First-principles data

bilayer of α-In2Se3 (fourfold side up) on α-In2Se3 (fourfold side down) midway between AbBcA BaCcB and AbBcA CbAaC stacking, at +4% biaxial strain, sites lettered from the bottom, anions in capitals / rev-vdW-DF2 (remark: not checked against measurements; rough, as the gap is nearly or fully closed; sensitive to the choice of valence shells) / energy relative to AbBcA BaCcB stacking: 31.05 meV per unit cell / interlayer spacing between the facing atomic planes: 2.949 Å